Q: What does PBEsol give for a (112̄0)-oriented Au₃Sb₂ surface (space group P3̄m1) (9.9 Å film)?
A: The work function is 4.58 eV.

Q: What does HSE06 give for RhNiCuGa (space group F4̄3m) (remark: doubtful: it includes the strain energy of another functional's geometry)?
A: The formation energy is -0.43 eV/atom.

Task: estimate the MS1 result for Nb₅Te₄ (space group I4/m).
Answer: density of states within about 0.4 eV of the Fermi level 0.572 states/eV per atom

Task: estimate the r2SCAN+rVV10+SOC result for Sc2SbS (space group R-3m) (remark: doubtful: it includes the strain energy of another functional's geometry).
Answer: formation energy -1.63 eV/atom

Q: What does HSE06 give for a (001)-oriented V₂Pd₅ surface (space group C2/c) (7.0 Å film)?
A: The density of states within about 0.2 eV of the Fermi level is 0.352 states/eV per atom, the spin polarisation near the Fermi level is 0.34 % and the largest spin moment on one atom is 1.881 μB.

Q: What does r²SCAN give for Y5Si3 (space group Fmmm)?
A: The lattice constant a is 10.69 Å, the lattice constant b is 10.69 Å and the lattice constant c is 13.60 Å.

Task: estimate the HISS result for a slab cut parallel to the (110) plane of Fr₃Bi (about 10 Å thick, with Na for the outermost Fr) (remark: doubtful).
Answer: density of states within about 0.2 eV of the Fermi level 0.470 states/eV per atom

Q: What does HSE06 give for silver-site zirconium in chalcopyrite silver indium sulfide (space group I4̄2d) (1 in 10) (remark: doubtful: the moment doesn't fit the electron count, so bands are partly filled on this k-mesh)?
A: The calculated widest gap near the Fermi level is 1.351 eV, the calculated gap between filled and empty levels is 0.000 eV, the net spin moment of the cell is 1.75 μB and the largest spin moment on one atom is 0.933 μB.
Measurements on undoped AgInS2 (chalcopyrite, I-42d) find a band gap of 1.9 eV (298 K, low-temperature form).

Task: estimate the r2SCAN+rVV10 result for a (001)-oriented orthorhombic cesium permanganate surface (7.9 Å film).
Answer: electron affinity 5.00 eV

Q: What does LDA give for arsenic-site selenium in KLi₂As (space group R3̄m) (1 in 16)?
A: The calculated widest gap near the Fermi level is 0.297 eV and the calculated gap between filled and empty levels is 0.000 eV.

Q: What does SCAN+rVV10 give for a (010)-oriented Mg₆S₅Se surface (space group C2/m) (16.6 Å film)?
A: The calculated smallest direct gap is 2.171 eV.

Q: What does rVV10 give for a 2D sheet of DySI (space group Pmmn) (1 layer) (remark: not the ground state; doubtful: the cells may be in different spin or electronic states, so their differences needn't come from the stated change)?
A: The mean distance to the nearest neighbour is 2.840 Å, the lattice constant a is 4.230 Å and the lattice constant b is 5.358 Å.